Simulation summary

Tl (0001)–Nb2O5 (100) interface by r²SCAN+rVV10 with HSE06 band edges -> E_c − E_F at the interface 0.33 eV
PtP2 (100)/CaZrO3 (010) interface by r²SCAN+rVV10 with HSE06 band edges -> E_v(PtP2) - E_v(CaZrO3) 3.05 eV, E_c(PtP2) - E_c(CaZrO3) -0.82 eV
MgV2O6 (001)/ScVO4 (101) by r²SCAN+rVV10 -> W_sep 0.77 J/m2, shortest nearest-neighbour distance across the interface 2.09 Å, interfacial dipole shift 0.63 eV
R-3m Bi(0001) on P-3m1 HfSe2(0001) by r²SCAN+rVV10 -> shortest nearest-neighbour distance across the interface 3.50 Å, interfacial dipole shift -1.24 eV